DFT (r2SCAN) run on BiCuHfS4 (Imma, #74) finished: mass density = 6.207 g/cm³, mean nearest-neighbour distance = 2.436 Å, length of lattice vector a = 7.491 Å, unit-cell edge length b = 7.589 Å, unit cell dimension c = 10.90 Å, average distance from the Bi site to its 6 nearest neighbors = 2.773 Å
hybrid DFT (HSE06) run on SrCuP (F-43m, #216) finished: mass density = 4.266 g/cm³, mean nearest-neighbour distance = 2.845 Å, length of lattice vector a = 6.570 Å, average distance from the Sr site to its 4 nearest neighbors = 2.845 Å
DFT (r2SCAN) run on BaSr3Ga4Si4 (P-6m2) finished: mass density = 4.443 g/cm³, mean nearest-neighbour distance = 2.746 Å, length of lattice vector a = 8.391 Å, unit cell dimension c = 4.851 Å, average distance from Sr to its 12 nearest neighbors = 3.424 Å, average distance from Ba to its 12 nearest neighbors = 3.439 Å
DFT (r2SCAN) run on In2SSeTe (Cm) finished: mass density = 4.928 g/cm³, mean nearest-neighbour distance = 2.576 Å, length of lattice vector a = 13.63 Å, unit-cell edge length b = 4.187 Å, unit cell dimension c = 6.047 Å, interaxial angle β in the conventional cell = 113.9 deg
DFT (r2SCAN) run on BaNaAuF6 (C2, #5) finished: mass density = 5.081 g/cm³, mean nearest-neighbour distance = 2.088 Å, length of lattice vector a = 7.669 Å, unit-cell edge length b = 5.953 Å, unit cell dimension c = 7.753 Å, interaxial angle β in the conventional cell = 119.5 deg
HSE06+D3 run on BiF3 (Cmcm, #63) finished: mass density = 8.066 g/cm³, mean nearest-neighbour distance = 2.290 Å, length of lattice vector a = 3.805 Å, unit-cell edge length b = 7.934 Å, unit cell dimension c = 7.255 Å, average distance from the Bi site to its 3 nearest neighbors = 2.321 Å; vs expt.: BiF3 (phase not stated): density 8.3 g/cm³
DFT (r2SCAN) run on Pd2P4SO11 (P2, #3) finished: mass density = 3.449 g/cm³, mean nearest-neighbour distance = 1.604 Å, length of lattice vector a = 4.482 Å, unit-cell edge length b = 4.639 Å, unit cell dimension c = 12.62 Å, interaxial angle β in the conventional cell = 91.38 deg
DFT (r2SCAN) run on TiTa2Nb5 (I4/mmm) finished: mass density = 10.15 g/cm³, mean nearest-neighbour distance = 2.853 Å, length of lattice vector a = 6.588 Å, unit cell dimension c = 6.591 Å, average distance from the Nb site to its 8 nearest neighbors = 2.853 Å
DFT (r2SCAN) run on Ni2CuGa (P4/mmm) finished: mass density = 9.198 g/cm³, mean nearest-neighbour distance = 2.487 Å, length of lattice vector a = 3.673 Å, unit cell dimension c = 3.353 Å, average distance from the Ni site to its 12 nearest neighbors = 2.524 Å
hybrid DFT (HSE06) run on Zn2SnSiAs3P (P1, #1) finished: mass density = 4.846 g/cm³, mean nearest-neighbour distance = 2.372 Å, length of lattice vector a = 5.691 Å, unit-cell edge length b = 5.707 Å, unit cell dimension c = 6.903 Å, average distance from As to its 4 nearest neighbors = 2.482 Å
DFT (r2SCAN) run on LiLaS2 (R3m, #160) finished: mass density = 3.505 g/cm³, mean nearest-neighbour distance = 2.775 Å, length of lattice vector a = 4.117 Å, unit cell dimension c = 20.33 Å, average distance from the Li site to its 6 nearest neighbors = 2.980 Å
hybrid DFT (HSE06) run on KIrS2 (P3m1) finished: mass density = 5.647 g/cm³, mean nearest-neighbour distance = 2.550 Å, length of lattice vector a = 3.697 Å, unit cell dimension c = 7.338 Å, mean first-shell distance at the K site = 2.987 Å
r²SCAN+D3(BJ) run on Hf2TiSe6 (C2/m, #12) finished: mass density = 6.707 g/cm³, mean nearest-neighbour distance = 2.607 Å, length of lattice vector a = 13.87 Å, unit-cell edge length b = 3.690 Å, unit cell dimension c = 8.869 Å, interaxial angle β in the conventional cell = 106.6 deg
hybrid DFT (HSE06) run on PbCaF4 (I4_1/amd, #141) finished: mass density = 5.747 g/cm³, mean nearest-neighbour distance = 2.434 Å, length of lattice vector a = 5.741 Å, unit cell dimension c = 11.33 Å, average distance from the Pb site to its 8 nearest neighbors = 2.542 Å
DFT (PBEsol) run on Co4Pt2Ni2AlSi3 (Fmm2, #42) finished: mass density = 9.113 g/cm³, mean nearest-neighbour distance = 2.303 Å, length of lattice vector a = 7.585 Å, unit-cell edge length b = 7.629 Å, unit cell dimension c = 10.76 Å, average distance from Si to its 8 nearest neighbors = 2.314 Å
DFT (PBEsol) run on ZnGa3Si4 (Imm2, #44) finished: mass density = 4.886 g/cm³, mean nearest-neighbour distance = 2.575 Å, length of lattice vector a = 5.305 Å, unit-cell edge length b = 8.452 Å, unit cell dimension c = 5.865 Å, mean first-shell distance at the Si site = 2.909 Å